DFT results

When Au on Si's site next to Sn on Si's site in diamond cubic Si (Fd-3m) (charge -1, atom: Au with 3 Si at 2.36 Å and 1 Sn at 2.64 Å, part of the defect) is calculated with r2SCAN ΔSCF (remark: such values missed their lab check, which had only other elements; the reference defect: the ground state's spin is unsure; one k-point can split like atoms by about 0.3 eV; the frozen core may make Au's shifts too large; less sure, as charge may have moved towards the hole), the Au 4f core-level binding energy shift relative to substitutional Au on the Si site in charge state -1 is -0.17 eV and the final-state contribution to the Au 4f core-level shift relative to Au on the Si site in charge state -1 is 0.05 eV.